First-principles data

r2SCAN meta-GGA gives Y3Mg3PdCuAg in P-6 an average Bader volume per Y atom of 18.0 Å3, an average Bader volume per Mg atom of 9.2 Å3, an average Bader volume per Pd atom of 39.0 Å3, an average Bader volume per Cu atom of 40.1 Å3 and an average Bader volume per Ag atom of 38.7 Å3.

r2SCAN meta-GGA gives Sr3Pt7Si2 in R-3m a Fermi-level DOS projected onto Sr 4d orbitals (per eV per Sr atom) of 0.26, a Fermi-level DOS projected onto Pt 5d orbitals (per eV per Pt atom) of 0.21 and a Fermi-level DOS projected onto Si 3p orbitals (per eV per Si atom) of 0.30.

r2SCAN+U gives KCoB4O6F3 in P21/c a NN B–O separation of 1.37 Å, a NN B–F separation of 1.44 Å, a NN Co–O separation of 2.08 Å and a NN K–F separation of 2.72 Å.

r2SCAN meta-GGA gives Sr2Ga2F10·H2O in Cmce a ΔE(VB1–VB2) of 0.00 eV.

r2SCAN meta-GGA gives Ag3PdF8 in R-3m a NN Pd–F separation of 1.94 Å and a NN Ag–F separation of 2.17 Å.

r2SCAN+rVV10 gives CrPuO6 in C2 a b-axis hole effective mass of 10 m₀, a hole mass along the a-axis of 22 m₀ and an out-of-plane hole effective mass (⊥ ab) of 25 m₀.

r2SCAN+U gives RbSrPu2I8 in P2/m an average Bader volume per Rb atom of 29.5 Å3, an average Bader volume per Sr atom of 21.3 Å3, an average Bader volume per Pu atom of 25.3 Å3 and an average Bader volume per I atom of 57.5 Å3.

r2SCAN+rVV10 predicts that Ca7Bi3N2 in Cmmm has a Fermi-level DOS projected onto Ca 3d orbitals (per eV per Ca atom) of 0.14, a Fermi-level DOS projected onto Bi 6s orbitals (per eV per Bi atom) of 0.036, a Fermi-level DOS projected onto Bi 6p orbitals (per eV per Bi atom) of 0.85 and a Fermi-level DOS projected onto N 2p orbitals (per eV per N atom) of 0.17.

r2SCAN meta-GGA gives Ba2Zn3Ga5 in Ibam a main component Vzz of the EFG tensor at Ba of 3.98 ×10²¹ V/m², a Ba quadrupolar asymmetry parameter ηQ of 0.05, an absolute value of eQV_zz/h at the barium nucleus of 22.7 MHz and a highest NQR transition frequency for Ba of 11.4 MHz.

r2SCAN+U predicts that AgCu2TeO6 in C2/c has a main component Vzz of the EFG tensor at Te of -4.15 ×10²¹ V/m² and a Te quadrupolar asymmetry parameter ηQ of 0.24.

r2SCAN+rVV10 gives BaMg2BiSb in P3m1 an atomic volume of 33.0 Å³/atom.

r2SCAN+rVV10 gives NpI3Cl in Cmcm a hole mass along the a-axis of 0.96 m₀.